Simulation summary

wurtzite GaN with 8.33% Zn and 8.33% Zr on the cation sublattice (stress-free, one quasi-random Ga40Zn4Zr4N48 cell) was studied in r2SCAN+rVV10, where its mean BEC of N perpendicular to c equals -2.71 e and its Z*33(N), mean, with axis 3 along c equals -2.88 e.
The ligand transfer F* + BCl3 → Cl* + BFCl2, which hands Cl to a top La atom (originally bonded to 9 F) on LaF3(0001) surface (1.33 nm² cell) was studied in r2SCAN+rVV10, where its d(Cl–La) of the new bond in the product equals 2.92 Å.
LiTaO3 (space group R3c, no. 161) (LiNbO3-type structure, in tension along [0001], other stresses relaxed) was studied in r2SCAN, where its lateral strain ε_lat parallel to [2-1-10] at 1% axial extension equals -0.3 %, its lateral strain ε_lat parallel to [2-1-10] at 2.5% axial extension equals -0.7 %, its lateral strain ε_lat parallel to [2-1-10] at 5% axial extension equals -1.3 %, its lateral strain ε_lat parallel to [2-1-10] at 7.5% axial extension equals -1.8 %, its lateral strain ε_lat parallel to [2-1-10] at 10% axial extension equals -2.3 % and its lateral strain ε_lat parallel to [2-1-10] at 12.5% axial extension equals -2.7 %.
TiSi2 (space group Fddd) (C54 structure, axes b < a < c, in tension along [110], other stresses relaxed) was studied in PBEsol, where its tensile stress (true) at 21.2% extension equals 17.2 GPa, its tensile stress (true) at 22.5% extension equals 26.5 GPa and its tensile stress (true) at 25% extension equals 26.4 GPa.
gaseous InH2Br (name: bromodihydridoindium) was studied in ωB97X-D3(BJ), where its centre-to-ligand In–H distance equals 1.701 Å, its interatomic distance d(In-Br) equals 2.463 Å, its bond angle ∠(Br–In–H) equals 114 deg and its θ(H–In–H) equals 133 deg.
Within rev-vdW-DF2//r2SCAN+rVV10, the reaction C3H9Si* + H2 → C3H10Si + H* at a full inhibitor layer of hexamethyldisilazane (bound by SiMe3(NHSiMe3) + H* → SiC3H9* + SiC3H11N; 0.7 per nm²) on methylated a-SiO2 representing SiOCH, with surface densities of 2.8 nm⁻² for Si-CH3 and 1.4 nm⁻² for OH (1.45 nm² cell) (remark: r2SCAN+rVV10 missed its lab check on layers' densities and losses; one patch of a glass that a learned potential made; the slab may have a lower form) is found to have an activation barrier from the adsorbed state of 2.57 eV, an ETS relative to the separated reactants of 2.50 eV, a reaction energy to the adsorbed products, relative to the separated reactants of 0.88 eV, a reaction energy including product desorption, relative to the separated reactants of 1.33 eV and a desorption energy of the gaseous by-product of 0.45 eV.
the transition state for diffusion of O into the Ta(110) surface (1.6 O atoms/nm², between its most stable site on the surface and that up to 2.15 Å deep) was studied in rev-vdW-DF2, where its lower transverse-mode frequency of oxygen in the rigid-lattice approximation equals 397 cm^-1 and its ν⊥(O) (higher of two modes perpendicular to the path, fixed host) equals 551 cm^-1.
Within transition-state theory on r2SCAN+rVV10, the etch step *TiF + *O + HF(g) + H2O(g) → *TiF-F + *O-H + H2O(g) (HF splitting its H-F bond over TiF and O, with H2O as the proton's relay) on fluorinated anatase TiO2(001), with 4.7 terminal F per nm² (1.28 nm² cell) (remark: not checked against measurements; a barrierless path may exist; a higher saddle may lie on the way; the products lie above the transition state; the saddle covers only a later part of the step) is found to have a log10 of the barrier-crossing rate constant in s⁻¹ from the initial state, 25 °C of 11.4, a log10 of the barrier-crossing rate constant in s⁻¹ from the initial state, 250 °C of 11.8 and a log10 of the barrier-crossing rate constant in s⁻¹ from the initial state, 600 °C of 12.0.